amorphous InGaZnO₄, Ga atom (bonded to 4 O; 3.60 Å from the defect) at an O vacancy (charge +2; the missing O was bonded to 2 In and 1 Zn; nearest metals In at 2.0 Å, In at 2.1 Å, Zn at 2.8 Å, Zn at 3.5 Å and Ga at 3.6 Å) / HSE06 on r2SCAN geometries (remark: such values missed their lab check; a learned potential made the glass; includes a lasting rearrangement of the glass; the sign means little, as η is near 1) / quadrupole coupling C_Q of ⁷¹Ga 14.6 MHz
amorphous In-Ga-Zn oxide (In:Ga:Zn = 3:1:1), Ga atom (neighbours O at 1.88, 1.96, 1.96 and 2.01 Å; H at 1.66 Å; nearest metal In at 2.95 Å; 1.66 Å from the defect) at an O vacancy holding one H (charge -1; as H on metal; the missing O was bonded to 3 In and 1 Ga; nearest metals Ga at 1.4 Å, In at 2.0 Å, In at 2.5 Å, In at 3.6 Å and Ga at 3.9 Å) / HSE06 on r2SCAN geometries (remark: such values missed their lab check; a learned potential made the glass; metals trap two of the electrons, and in HSE06 such forms are almost never as stable as charge +1) / quadrupole coupling C_Q of ⁷¹Ga 14.4 MHz / field-gradient asymmetry η 0.27
amorphous Ga₂O₃, Ga atom (bonded to 5 O; to 6 O without the defect; 2.78 Å from the defect) at interstitial H (charge +1; as a hydroxyl; nearest metals Ga at 2.5 Å, Ga at 2.7 Å, Ga at 2.8 Å, Ga at 2.8 Å and Ga at 2.8 Å) / LAK on r2SCAN geometries (remark: such values missed their lab check; a learned potential made the glass) / quadrupole coupling C_Q of ⁷¹Ga 18.4 MHz
amorphous Ga-Zn-O with Ga:Zn = 1:2, Ga atom (bonded to 4 O; 2.47 Å from the defect) at interstitial H (charge -1; as a hydroxyl; nearest metals Zn at 2.4 Å, Ga at 2.5 Å, Zn at 2.5 Å, Zn at 2.5 Å and Ga at 3.0 Å) / r2SCAN (remark: such values missed their lab check; a learned potential made the glass; metals trap two of the electrons, and in HSE06 such forms are almost never as stable as charge +1; the sign means little, as η is near 1) / quadrupole coupling C_Q of ⁷¹Ga -19.3 MHz / field-gradient asymmetry η 0.93
a-InGaZnO (In:Ga:Zn = 3:1:2), Ga atom (bonded to 4 O at 1.83 to 1.89 Å) (the lower in coupling of 2 such), defect-free, quenched sample 5 / LAK on r2SCAN geometries (remark: such values missed their lab check; a learned potential made the glass) / quadrupole coupling C_Q of ⁷¹Ga 15.2 MHz
a-InGaZnO (In:Ga:Zn = 1:2:1), Ga atom (bonded to 5 O; 3.20 Å from the defect) at interstitial H (charge -1; as H on metal; nearest metals Zn at 1.6 Å, Ga at 1.8 Å, In at 3.1 Å, Ga at 3.2 Å and Ga at 3.2 Å) / HSE06 on r2SCAN geometries (remark: such values missed their lab check; a learned potential made the glass; usually not the lowest form at this charge) / quadrupole coupling C_Q of ⁷¹Ga 13.7 MHz
a-InGaZnO (In:Ga:Zn = 2:1:2), Ga atom (bonded to 4 O at 1.82 to 1.90 Å), defect-free, quenched sample 1 / LAK on r2SCAN geometries (remark: such values missed their lab check; a learned potential made the glass) / quadrupole coupling C_Q of ⁷¹Ga 17.8 MHz
amorphous In-Ga-Zn oxide (In:Ga:Zn = 2:1:1), Ga atom (bonded to 4 O at 1.81 to 1.91 Å), defect-free, quenched sample 1 / r2SCAN with semicore states (remark: such values missed their lab check; a learned potential made the glass) / quadrupole coupling C_Q of ⁷¹Ga 18.2 MHz